Q: What does r²SCAN give for As substituting for Si at the Σ3 (112)[1-10] symmetric tilt grain boundary in fluorite CoSi2 (substituting for Si 3.2 Å from the boundary plane, one solute atom per 1.04 nm²) (remark: not checked against measurements)?
A: The segregation energy E_seg (zero: solute substituting in bulk CoSi2, negative: bound) is -0.01 eV.

Task: estimate the r²SCAN result for As-for-Si substitution at the Ru(0001)/Si-terminated CoSi2(111) CSL interface (substituting for Si 2.5 Å from the interface plane, one solute atom per 0.86 nm², matched at 7:13 surface cells, rotated by 5.2°, Ru strained by 2% and 2%) (remark: not checked against measurements; an idealized interface, with no sites tried inside the Ru).
Answer: segregation energy E_seg (zero: solute substituting in bulk CoSi2, negative: bound) 0.19 eV

Q: What does r²SCAN give for C on the Si site at the Si-terminated CoSi2(111)/Si-terminated 3C-SiC(111) coincidence interface (substituting on the most open Si site, one solute atom per 1.10 nm², matched at 9:13 surface cells, rotated by 13.9°, SiC strained by 1.5% and 1.5%) (remark: not checked against measurements; an idealized interface, with no sites tried inside the SiC)?
A: The segregation energy E_seg (zero: solute substituting in bulk CoSi2, negative: bound) is -1.14 eV.

Q: What does RPBE give for Cu substituting for Co at the coincidence interface of Si-terminated CoSi2(111) with N-terminated WC-type TaN(0001) (one solute atom per 0.86 nm², matched at 7:12 surface cells, rotated by 10.9°, TaN strained by -2.2% and -2.2%) (remark: not checked against measurements; an idealized interface, with no sites tried inside the TaN; a lower structure may exist; the clean interface may be only metastable)?
A: The solute binding energy at the most stable site relative to a substitutional site in bulk CoSi2, negative if bound is -0.31 eV.

Task: estimate the r²SCAN result for S substituting for Si at the coincidence interface of Si-terminated CoSi2(111) with β-Si3N4(0001) (substituting for Si 2.3 Å from the interface plane, one solute atom per 0.49 nm², matched at 4:1 surface cells, rotated by 0°, Si3N4 strained by -1.2% and -1.2%) (remark: not checked against measurements; an idealized interface, with no sites tried inside the Si3N4).
Answer: segregation energy E_seg (zero: solute substituting in bulk CoSi2, negative: bound) -0.04 eV

Q: What does r²SCAN give for Cl substituting for Si at the coincidence interface of Si-terminated CoSi2(111) with N-terminated wurtzite AlN(000-1) (one solute atom per 1.10 nm², matched at 9:13 surface cells, rotated by 13.9°, AlN strained by 0.7% and 0.7%) (remark: not checked against measurements; an idealized interface, with no sites tried inside the AlN; may not be fully relaxed)?
A: The solute binding energy at the most stable site relative to a substitutional site in bulk CoSi2, negative if bound is -2.00 eV.

Task: estimate the RPBE result for Si substituting for Co at the coincidence interface of Si-terminated CoSi2(111) with bcc Ta(110) (one antisite atom per 1.22 nm², matched at 5:8 surface cells, rotated by 24.7°, Ta strained by 0.5% and -1.5%) (remark: not checked against measurements; an idealized interface, with no sites tried inside the Ta).
Answer: solute binding energy at the most stable site relative to a substitutional site in bulk CoSi2, negative if bound -0.15 eV